Computed values

PBE gives Ba2ZrTiO6 in Pmm2 a lattice parameter a of 4.139 Å, a cell length b of 8.186 Å, a lattice parameter c of 4.215 Å, a density of 5.927 g/cm^3, an avg. NN distance r<sub>NN</sub> of 2.156 Å and a shortest Ti–neighbor distance in the first coordination shell of 1.820 Å.